First-principles data

## loss of NH$_{2}$ from TaCl$_{2}$(NH$_{2}$) to give TaCl$_{2}$ in the gas phase
ωB97M-V//ωB97X-D3(BJ) results
remark: not checked against measurements; a ground state's spin is unsure; spin-contaminated
bond strength (BDE, 0 K): 4.57 eV

## a-InGaZnO$_{4}$ at a low density of 5.24 g/cm³, O atom (bonded to 1 In and 3 Zn; 3.07 Å from the defect) at an O vacancy (charge 0; the missing O was bonded to 1 Ga and 2 Zn; nearest metals Ga at 1.6 Å, Zn at 1.7 Å, Zn at 2.1 Å, Zn at 2.9 Å and Ga at 3.0 Å)
HSE06 on r²SCAN geometries results
remark: such values missed their lab check; a learned potential made the glass; includes a lasting rearrangement of the glass
¹⁷O quadrupolar coupling constant C_Q: 1.99 MHz